r2SCAN ΔSCF on r2SCAN+rVV10 geometries gives an S atom (in CH3O2S; bonded to 2 O and C, and to Co of the surface) of reacted MeSO3H (split into CH3O2S (on Co) and OH (on Co)) on pristine cobalt (0001) substrate (coverage 1.19 per nm²) (remark: not checked against measurements; other products may be lower) a core-level S 2p3/2 binding-energy shift (relative to S bonded to 3 O and C in gaseous MeSO3H, after adding the adsorbate-free surface's work function) of -3.72 eV, an initial-state part of the S 2p3/2 shift (relative to S bonded to 3 O and C in gaseous MeSO3H, after adding the adsorbate-free surface's work function) of -0.47 eV and a final-state (screening) part of the S 2p3/2 shift (relative to S bonded to 3 O and C in gaseous MeSO3H, after adding the adsorbate-free surface's work function) of -3.25 eV. PBEsol on HSE06 geometries gives the model's 19 Hf atoms bonded to six O in the amorphous HfO2 in a stack of amorphous HfO2 on amorphous InGaZn4O7 (remark: atoms' shifts narrowly missed their lab check; one small model of the interface; the frozen core made Hf's shifts 21% too large in test molecules) a mean initial-state Hf 4f binding-energy shift (relative to the mean line inside the amorphous HfO2) of -0.12 eV, a lowest initial-state Hf 4f binding-energy shift (relative to the mean line inside the amorphous HfO2) of -0.68 eV and a highest initial-state Hf 4f binding-energy shift (relative to the mean line inside the amorphous HfO2) of 0.27 eV. PBEsol on r2SCAN+rVV10 geometries gives RP-phase Ba₃Zr₂O₇ ((001) film at +2% biaxial strain, space group Cmcm, the ideal Ruddlesden-Popper cell's axes a ≤ b) (remark: not checked against measurements) a mean Born effective charge of O along a of -2.78 e, a mean Born effective charge of O along b of -2.78 e and a mean Born effective charge of O along c of -2.89 e. DD-PBE0 predicts that interstitial H in amorphous InGaZnO4 (168-atom sample no. 2, Fermi level at the conduction band minimum, against ½H2) (remark: a learned potential made the glass; the activation energy is too high, to judge by measurements) has a lowest formation energy plus long-range migration barrier (charge +1) of 0.67 eV.